Calculated properties

| Formula | System | Functional | Remark | ALD process window, max. temperature (50–400 °C scanned) [°C] |
|---|---|---|---|---|
| tungsten thermal ALD on W(110), precursor WBr5, second reactant HI, third reactant H2 | doses: 10 Pa for 2 s then 100 Pa for 10 s then 100 Pa for 10 s, with 5 s purges | a mean-field microkinetic model on r2SCAN+rVV10//rev-vdW-DF2 (worse than guessing on published processes) | this model missed its lab check; depends on steps whose barriers are unknown; the window has gaps | 400 |